First-principles data

r²SCAN+rVV10 run on LiMgPdGa [F-43m] finished: net moment = 0.00 μB/atom
optB86b-vdW run on magnesium thallium arsenide (MgTlAs) [#129] finished: net moment = 0.00 μB/atom
r²SCAN run on Mg2Ge2As3P [C2] finished: net moment = 0.00 μB/atom
r²SCAN run on iron titanium oxide (Fe7Ti3O15) [#9] finished: net moment = 0.00 μB/atom
r²SCAN0 run on strontium hafnium tungsten oxide (Sr24Hf5WO36) [#147] (remark: the magnetic order is undecided) finished: net moment = 0.03 μB/atom
r²SCAN+rVV10 run on spinel Co3O4 finished: net moment = 0.00 μB/atom
r²SCAN run on calcium cobalt niobium fluoride (Ca7CoNb8F48) [#2] (remark: the magnetic order is undecided) finished: net moment = 0.08 μB/atom
r²SCAN run on scandium titanium tin oxide (Sc4Ti3SnO14) [#166] finished: net moment = 0.00 μB/atom
r²SCAN run on Li3In(PO4)2 [C2/m] finished: net moment = 0.00 μB/atom
r²SCAN run on ScMgAu2Si2 [P-6m2] finished: net moment = 0.00 μB/atom
r²SCAN run on SrSb2 [C2/m] finished: net moment = 0.00 μB/atom
r²SCAN+rVV10 run on rubidium thallium gold selenide (Rb3TlAu6Se5) [#157] finished: net moment = 0.00 μB/atom